1. dissociation of adsorbed H2 into 2 adsorbed H on Rh(211) precovered with 2.2 hexafluoroacetylacetonate per nm², 1.78 nm² cell, hfac: hexafluoroacetylacetonate: rev-vdW-DF2 (remark: this method missed its lab check on clean surfaces' barriers; it may split as it lands; the search may have missed a lower arrangement of the layer) activation energy from the adsorbed reactant 0.02 eV